Crystal, Case, Functional, Remark, "r(C-Hf) at the TS, bond formed [angstrom]", "r(Al-Cl) at the TS, bond formed [angstrom]", "r(Al-C) at the TS, bond broken [angstrom]", "r‡(Cl-Hf), shorter of two cleaved bonds [angstrom]", "Cl-Hf interatomic distance at the saddle point, longer of two bonds the reaction breaks [angstrom]", Lower bound for the TS imaginary mode (magnitude) [cm-1]
Cl-terminated m-HfO2(-111) (9.2 Cl nm⁻²), "ligand transfer Cl* + Al(CH3)3 → CH3* + AlCl(CH3)2, which hands CH3 to a top Hf atom (originally bonded to 4 O and 3 Cl), cell area 1.31 nm²", r²SCAN+rVV10, includes the strain of a crowded layer, 2.37, 2.27, 2.23, 3.13, 3.68, 49